Calculated properties

crystal & space group & system & lab value & functional & result \\
\hline
Pt6BiSb & I4mm & - & - & PBE & D$_{calc}$ 17.53 g cm⁻³; avg. NN distance r$_{NN}$ 2.811 Å; a 4.023 Å; c 17.57 Å; avg. NN distance at the Bi site (12 neighbors) 3.004 Å \\
BiAlO$_3$ & R3m, no. 160 & - & BiAlO3 (perovskite, R3c): density 8.201 g/cm³ (from unit-cell volume) & PBE & D$_{calc}$ 8.170 g cm⁻³; avg. NN distance r$_{NN}$ 1.958 Å; a 5.421 Å; c 6.803 Å; avg. NN distance at the Al site (6 neighbors) 1.940 Å \\
CuSb$_2$GaSe$_5$ & P3m1, no. 156 & - & - & PBE+D3(BJ) & D$_{calc}$ 6.362 g cm⁻³; avg. NN distance r$_{NN}$ 2.696 Å; a 3.896 Å; c 15.32 Å; mean first-shell distance at the Se site 2.760 Å \\
CdFeOS & R3m, no. 160 & - & - & PBEsol & D$_{calc}$ 6.445 g cm⁻³; avg. NN distance r$_{NN}$ 2.300 Å; a 3.282 Å; c 17.92 Å; avg. NN distance at the Cd site (3 neighbors) 2.361 Å \\
Ta$_2$VC$_3$ & C2/m, no. 12 & C2/m order & - & r2SCAN & D$_{calc}$ 11.82 g cm⁻³; avg. NN distance r$_{NN}$ 2.169 Å; a 5.374 Å; unit-cell parameter b 9.315 Å; c 5.346 Å; angle β between the conventional lattice vectors a and c 109.6 degrees \\
LiYZn$_6$P$_5$ & I4mm, no. 107 & - & - & PBE & D$_{calc}$ 4.370 g cm⁻³; avg. NN distance r$_{NN}$ 2.533 Å; a 3.874 Å; c 32.56 Å; avg. NN distance at the Li site (20 neighbors) 3.672 Å \\
InB$_2$P$_3$ & R3, no. 146 & - & - & PBE & D$_{calc}$ 3.919 g cm⁻³; avg. NN distance r$_{NN}$ 2.078 Å; a 6.106 Å; c 18.06 Å; avg. NN distance at the B site (4 neighbors) 2.089 Å \\
ordered Hf$_{0.75}$Zr$_{0.25}$O$_2$ & Pmm2, no. 25 & - & - & PBE & D$_{calc}$ 9.239 g cm⁻³; avg. NN distance r$_{NN}$ 2.066 Å; a 3.598 Å; unit-cell parameter b 7.193 Å; c 5.241 Å; avg. NN distance at the Zr site (4 neighbors) 2.077 Å \\
La$_2$CdTiO$_6$ & Fm$\bar{3}$m, no. 225 & - & - & PBEsol & D$_{calc}$ 6.750 g cm⁻³; avg. NN distance r$_{NN}$ 2.116 Å; a 8.070 Å; avg. NN distance at the Cd site (6 neighbors) 2.132 Å \\
Mg$_2$Sb & Fm$\bar{3}$m, no. 225 & - & - & PBEsol & D$_{calc}$ 3.517 g cm⁻³; avg. NN distance r$_{NN}$ 2.967 Å; a 6.853 Å; avg. NN distance at the Sb site (8 neighbors) 2.967 Å \\
Mn$_6$CdGaC$_2$ & P4/mmm, no. 123 & - & - & PBE & D$_{calc}$ 7.562 g cm⁻³; avg. NN distance r$_{NN}$ 2.096 Å; a 3.875 Å; c 7.836 Å; avg. NN distance at the Cd site (12 neighbors) 2.842 Å \\
Al$_3$AsBi$_2$ & P3m1, no. 156 & - & - & r2SCAN & D$_{calc}$ 5.504 g cm⁻³; avg. NN distance r$_{NN}$ 2.603 Å; a 4.333 Å; c 10.65 Å; avg. NN distance at the Bi site (4 neighbors) 2.706 Å \\